DFT results

A N-on-O substitution (N_O) in rutile VO2 (P42/mnm) (1/16 substitution) was studied in PBEsol, where its a equals 4.544 angstrom, its lattice constant c equals 2.802 angstrom, its doped-site bond distance d_avg, averaged over the 3 nearest neighbours equals 1.850 angstrom and its change in cell volume per atom equals 0.143 %.
Within PBE+D4, a (010) slab of bismite (Bi2O3) (16.2 Å thick layer) is found to have a conduction band minimum below the vacuum level of 2.90 eV.
the ZnHgSSe (11-20) surface (R3m) (6.1 Å thick layer) was studied in PBEsol, where its ionisation energy equals 5.67 eV.
Within optB88-vdW, the fcc Ru (311) surface (4.6 Å thick layer) is found to have a density of electronic states g(E) within roughly 0.2 eV on either side of the Fermi level of 1.481 states/eV per atom.
the Tl2Ba (11-20) surface (P63/mmc) (7.9 Å thick layer) was studied in PBEsol, where its surface energy γ equals 0.62 J/m^2.
Within MACE-MPA-0 (machine-learned potential), a neutral Bi vacancy (V_Bi) (site 1 of 2) in GeBi2Sb2Te7 (P3m1) (48-atom simulation cell, with respect to the elemental phases) (remark: doubtful: it includes the strain energy of another functional's geometry) is found to have a formation energy of 1.69 eV.
Within PBE, the Ga2SbBi (11-20) surface (R3m) (4.5 Å thick layer) is found to have an ionisation energy of 4.59 eV.
A Br-on-Se substitution (Br_Se) in a sheet of SnSe2 (x_Br = 7.14%) was studied in PBE, where its work function equals 5.35 eV.
HfPtSi2 (Pmn21) was studied in PBE, where its average volume per atom equals 15.7 A^3/atom.
Within PBEsol, NiCu (P4/mmm) is found to have a magnetic moment of 0.27 Bohr magnetons per atom.
Within PW91, a neutral O vacancy (V_O) (site 1 of 3) in Ga2O3 (P-1) (supercell of 30 atoms, under gallium-rich conditions) (remark: doubtful: it includes the strain energy of another functional's geometry) is found to have a formation energy of 0.62 eV.
A W-on-Ti substitution (W_Ti) in Ga5CoTi (P4/mmm) (1/4 substitution) was studied in LDA (remark: doubtful: it includes the strain energy of another functional's geometry), where its substitution energy equals 2.82 eV.